compound & symmetry & functional & result & measured \\
\hline
BiTaO4 & Pnna, #52 & HSE06, of the electrons alone, at long wavelengths & optical birefringence 0.049; RI 2.225 & - \\
Cs2GeI4 & Cmcm, #63 & PBE & volume 49.4 A^3/atom & - \\
Cu2ScS4 & P-3m1, #164 & isotropic Eliashberg theory in PBEsol & superconducting transition temperature from isotropic Eliashberg theory 0.0 K & - \\
Mn2SnS4 & Cmmm, #65 & r2SCAN & net magnetic moment μ 0.00 μB/atom & - \\
Na2BeFeF6 & Immm, #71 & r²SCAN+U & mass density 3.46 g/cm^3; ΔE vs. competing phases 149 meV per atom & - \\
La2AsTe & R-3m & r2SCAN & computed band gap Eg 0.00 eV & - \\
HfO2 & Pmn21 & LDA & computed direct band gap 3.94 eV & HfO2 (phase not stated): smallest direct gap = 5.9 eV \\
ZrOSe & P4/nmm & r²SCAN with independent particles and r²SCAN's gap & electronic contribution to the relative permittivity at the independent-particle level 11.32; spread of the absorption onset energy E_onset between polarisations 0.42 eV & - \\
Tl4Ta2Se11 & P-1, #2 & HSE06 & computed direct band gap 1.69 eV & - \\
Cs2ZnF4 & I4/mmm, #139 & r²SCAN+rVV10 & volume 18.3 A^3/atom & - \\
LiGeP & P6_3mc, #186 & r2SCAN & net magnetic moment μ 0.00 μB/atom & - \\
Y2Cu2In & P4/mbm, #127 & r2SCAN & formation energy from the elements -0.43 eV per atom & - \\
half-Heusler MgPdSb & F-43m, #216 & r²SCAN+rVV10 & formation energy from the elements -0.65 eV per atom & - \\
InCl3 & C2/m & HSE06 & computed band gap Eg 4.76 eV & - \\
cubic inverse perovskite Ba3SbN & - & r²SCAN+rVV10 & volume 32.9 A^3/atom & - \\
TiNbRu2 & Fm-3m, #225 & PBEsol & ω_log 15.8 meV; clean-limit London penetration depth 64 nm; coherence length ξ of the defect-free superconductor 9 nm; superconducting gap anisotropy on the Fermi surface 28 %; twice the first moment of the Eliashberg function α²F(ω) 441 meV² & - \\